First-principles data

Q: What does PBEsol on r²SCAN geometries give for Ni at the Al position (Ni_Al) in OsAl [Pm3̄m] (remark: not checked against measurements)?
A: The defect formation energy of dissolved Ni, chemical potentials fixed by bulk Ni and bulk Al is 1.39 eV.

Task: estimate the RPBE on r²SCAN geometries result for the Nb interstitial (Nbᵢ) in Ti₂AlN [P6₃/mmc] (remark: not checked against measurements; it pushes an atom of Al off its site).
Answer: solution energy of Nb relative to bulk Nb 3.20 eV

Q: What does RPBE on rescaled r²SCAN geometries give for interstitial P in Ta2N [P-31m] (most stable site, P takes a site of N and pushes that atom out, P next to 6 Ta, host N displaced off the lattice sites, P taken from PH3 with release of H2) (remark: not checked against measurements; the lowest interstitial has a host atom off its site, which may take a high barrier to reach; in the undisturbed crystal it would dissolve less, bind to vacancies more strongly and perhaps move faster)?
A: The heat of solution without zero-point correction is 2.48 eV and the solution energy including r2SCAN zero-point energy is 2.34 eV.

Task: estimate the rev-vdW-DF2 on r²SCAN+rVV10 geometries result for one He atom in amorphous SiOₓ with x = 1.5 (modelled as Si44O66) (at one cell's lowest site, centred 3.04 Å from the nearest atom of the undisturbed glass, closest contact He to O 3.04 Å) (remark: not checked against measurements; the glass is a bond-switching model).
Answer: E(host + dissolved gas) − E(host) − E(free gas) -0.06 eV

Task: estimate the r2SCAN result for the Al interstitial (Alᵢ) in TaN [P6̄2m] (remark: not checked against measurements; may not be converged with the cell's size).
Answer: solution energy of Al relative to bulk Al 8.16 eV

Q: What does PBEsol on r²SCAN geometries give for Bi at the C position (Bi_C) in MoC [P6̄m2] (remark: not checked against measurements)?
A: The dissolution energy of Bi with bulk Bi and diamond as reference states is 9.84 eV.

Task: estimate the r2SCAN result for the bound S–vacancy pair, with the vacancy on the Ti site, in TiSi [Pnma] (S next to 1 Si and 4 Ti, host Si displaced off the lattice sites, including the vacancy's formation, S taken from H2S with release of H2, removed Ti referred to the pure element) (remark: not checked against measurements).
Answer: heat of solution without zero-point correction 3.62 eV and dissolution energy including zero-point vibrational energy 3.54 eV

Q: What does RPBE on r²SCAN geometries give for Bi_i in amorphous MoN (relaxed from the largest voids, mean over sites) (remark: not checked against measurements; a learned potential made the glass; the glass settled further at some sites)?
A: The solution energy relative to bulk Bi is 2.44 eV.

Q: What does r2SCAN give for the bound B–vacancy pair, with the vacancy on the Hf site, in HfC [Fm3̄m] (B next to 4 C, host C displaced off the lattice sites, including the vacancy's formation, B taken from α-rhombohedral B, removed Hf referred to the pure element) (remark: not checked against measurements)?
A: The heat of solution without zero-point correction is 7.20 eV.

Task: estimate the optB86b-vdW on r²SCAN geometries result for Cd on N's site in MoN [Pnma] (remark: not checked against measurements; the perfect host can distort, which makes this less sure).
Answer: dissolution energy of Cd with bulk Cd and N₂ as reference states 8.54 eV

Q: What does r2SCAN give for an extra Be atom in organosilicate glass (SiCOH) with two methyl groups to three Si (charge 0, mean over cells' lowest sites) (remark: not checked against measurements; the glass is a bond-switching model)?
A: The solution energy relative to bulk Be is 0.87 eV and the incorporation energy relative to an isolated Be atom is -2.92 eV.

Q: What does r2SCAN give for Ru at the Si position (Ru_Si) in Mo₃Si [Pm3̄n] (rich limits set by the pure elements or spontaneous vacancies, ignoring other compounds) (remark: not checked against measurements)?
A: The solution energy of Ru under Mo-rich conditions, relative to bulk Ru is 0.53 eV and the solution energy of Ru under Si-rich conditions, relative to bulk Ru is 1.85 eV.

Q: What does RPBE on r²SCAN geometries give for Pd_i in amorphous Ta₃₉Al₁₄N₄₇ (relaxed from the largest voids, mean over sites) (remark: not checked against measurements; a learned potential made the glass)?
A: The solution energy relative to bulk Pd is 0.94 eV.

Task: estimate the r²SCAN+rVV10 on r²SCAN geometries result for an isolated Co atom dissolved in sp²-bonded a-BN (charge +2, Fermi level at mid-gap, mean over cells' lowest sites) (remark: not checked against measurements; the glass is a bond-switching model; the glass settled further in some cells).
Answer: solution energy relative to bulk Co 2.17 eV and incorporation energy relative to an isolated Co atom -2.72 eV

Task: estimate the DD-PBE0 on r²SCAN geometries result for Ru_i in amorphous As₂Se₃ (charge -1, Fermi level at mid-gap, mean over cells' lowest sites) (remark: not checked against measurements; a learned potential made the glass; the guest binds to a flaw of the glass in some cells).
Answer: incorporation energy relative to an isolated Ru atom -6.19 eV

Q: What does r2SCAN give for Zr on Si's site in Ti5Si3 [P63/mcm] (remark: not checked against measurements)?
A: The defect formation energy of dissolved Zr, chemical potentials fixed by bulk Zr and bulk Si is 4.26 eV.